Computed values

Calculations on an O atom (neighbours Ga at 1.87 Å (which has 4 O), In at 2.18 Å (5 O), In at 2.26 Å (3 O), In at 2.34 Å (6 O); 2.45 Å from the defect) at an O vacancy (charge 0; the missing O was bonded to 2 In and 1 Ga; nearest metals In at 1.4 Å, Ga at 1.8 Å, In at 2.9 Å, In at 3.3 Å and Zn at 3.5 Å) in amorphous multicomponent oxide with In, Ga and Zn cations in a mole ratio of 3:1:1 with r2SCAN (remark: such values missed their lab check; a learned potential made the glass; includes a lasting rearrangement of the glass) yield a quadrupole coupling C_Q of ¹⁷O of 2.74 MHz and a field-gradient asymmetry η of 0.59.
Calculations on the etch step (*Si)2GeCl2 + HCl(g) → (*Si)GeCl3 + *SiH (HCl breaking the Ge-Si back bond; once the site has reacted with 1 HCl) on Si0.5Ge0.5(100)-(2×1), with one Cl on each dimer atom (at the Ge that starts bonded to Cl at 2.17, Cl at 2.19, Si at 2.41 and Si at 2.43 Å, whose 2.43 Å bond breaks, 1.22 nm² cell) with r2SCAN+rVV10 (remark: includes the strain of a crowded layer; its k-points omit Γ, so the gap may be too wide; one random arrangement of the alloy) yield a highest occupied level of the slab (before the step, relative to vacuum) of -6.32 eV and a lowest unoccupied level of the slab (before the step, relative to vacuum) of -4.85 eV.